{"formula": "CuSi2N3", "sg": "Cmc21, #36", "case": "(110)-oriented surface, 4.7 Å thin film", "xc": "GLLB-SC", "theoretical E_gap [eV]": 5.0}
{"formula": "CrGeTe2", "sg": "Pnnm, #58", "xc": "PBEsol", "theoretical E_gap [eV]": 0.0}
{"formula": "sphalerite-type cadmium(II) selenide", "case": "(110)-oriented surface, 11.0 Å thin film", "measured": "bulk CdSe (zincblende, F-43m): band gap = 1.7 eV (300 K)", "xc": "HSEsol", "theoretical E_gap [eV]": 2.0}
{"formula": "KH", "sg": "Fm-3m", "xc": "TPSS", "theoretical E_gap [eV]": 3.9}
{"formula": "Cs2PdPt2S4", "sg": "C2/m", "xc": "optB88-vdW", "theoretical E_gap [eV]": 1.1}
{"formula": "ordered In0.5Ga0.5S", "sg": "P63mc, #186", "case": "2D sheet, 2-layer slab", "xc": "HSE06@PBE", "theoretical E_gap [eV]": 2.2}
{"formula": "hafnium orthosilicate", "sg": "F-43m, #216", "case": "(110)-oriented surface, 11.7 Å thin film", "measured": "bulk HfSiO4 (amorphous): band gap = 6.0 eV", "xc": "PBE0@PBE", "theoretical E_gap [eV]": 3.3}
{"formula": "VF2", "sg": "P42/mnm", "case": "(001) surface, 4.9 Å film", "xc": "LDA+U", "theoretical E_gap [eV]": 0.3}